Simulation summary

r2SCAN+rVV10 predicts that CsTaPS6 [P21/c] has a CBM effective mass of 11.00 m_0.

r2SCAN+rVV10 gives C10H10F2N2O4 [P21] a CBM effective mass of 12.00 m_0.

r2SCAN+rVV10 gives K2AgAuCl6 [C2/m] a CBM effective mass of 0.45 m_0.

r2SCAN+U predicts that SrMnB2O5 [Pbca, orthorhombic] has a CBM effective mass of 0.52 m_0.

DFT (r2SCAN) predicts that Ca2GaIrO6 [C2/m] has a CBM effective mass of 4.10 m_0.

r2SCAN+U predicts that Ca2MnPaO6 [P21/c, monoclinic] has a CBM effective mass of 4.80 m_0.

r2SCAN+rVV10 predicts that Hg3SbI3 [Pm, monoclinic] has a CBM effective mass of 0.12 m_0.

r2SCAN+U predicts that Ca2Fe2O5 [Fmmm, orthorhombic] has a CBM effective mass of 4.60 m_0.

DFT (r2SCAN) predicts that Rb3NaHg2H8 [P-3m1, trigonal] has a CBM effective mass of 0.46 m_0.

r2SCAN+rVV10 gives RbKBeBr4 [P21/m, monoclinic] a CBM effective mass of 0.36 m_0.

r2SCAN+rVV10 gives RbCaTmBr6 [P-31c, trigonal] a CBM effective mass of 5.10 m_0.

DFT (r2SCAN) gives K3NaAg2H6 [P-3m1] a CBM effective mass of 0.88 m_0.

DFT (r2SCAN) predicts that Sr2CaBN3 [P4/mmm, tetragonal] has a CBM effective mass of 0.34 m_0.

DFT (r2SCAN) predicts that Cu3TaNbO8 [P1, triclinic] has a CBM effective mass of 3.20 m_0.

r2SCAN+rVV10 gives C19H17BrO2 [P21] a CBM effective mass of 4.80 m_0.

DFT (r2SCAN) predicts that Cs2Mo3O9(TeO3) [P63] has a CBM effective mass of 3.40 m_0.

DFT (r2SCAN) gives BiCuTeO6 [P2/c, monoclinic] a CBM effective mass of 4.50 m_0.

DFT (r2SCAN) gives 3R-CuAlO2 a CBM effective mass of 0.75 m_0.

DFT (r2SCAN) gives BaGd2PdO5 [P4/mbm, tetragonal] a CBM effective mass of 3.30 m_0.

r2SCAN+U gives SrMnTaO5 [C2/c, monoclinic] a CBM effective mass of 5.60 m_0.

DFT (r2SCAN) predicts that Rb2Mg(H2P2O7)2·2H2O [P-1, triclinic] has a CBM effective mass of 0.52 m_0.

r2SCAN+rVV10 predicts that VN3S2Cl2 [P-1, triclinic] has a CBM effective mass of 5.60 m_0.

r2SCAN+rVV10 gives LaSe2 [P4bm, tetragonal] a CBM effective mass of 0.41 m_0.

DFT (r2SCAN) gives Na2LiAgCl4 [Imma, orthorhombic] a CBM effective mass of 0.41 m_0.

r2SCAN+rVV10 gives ZnTe [Pmmn, orthorhombic] a CBM effective mass of 0.32 m_0. Experimentally, ZnTe (F-43m) has an electron mass of 0.124 m_e.

DFT (r2SCAN) gives LiScNpS4 [Imma, orthorhombic] a CBM effective mass of 9.90 m_0.

r2SCAN+rVV10 gives C15H15MnN4O5 [P-1, triclinic] a CBM effective mass of 11.00 m_0.

r2SCAN+rVV10 gives C5H9Cl2N3 [P21/c] a CBM effective mass of 6.50 m_0.

DFT (r2SCAN) gives HoAlO3 perovskite a CBM effective mass of 1.70 m_0.

r2SCAN+rVV10 predicts that CsRbBeBr4 [P21/m, monoclinic] has a CBM effective mass of 0.35 m_0.

DFT (r2SCAN) gives Tl2Pb2TeO6 [C2/m, monoclinic] a CBM effective mass of 0.70 m_0.

DFT (r2SCAN) predicts that Rb2CaZn2O4 [C2/m, monoclinic] has a CBM effective mass of 0.37 m_0.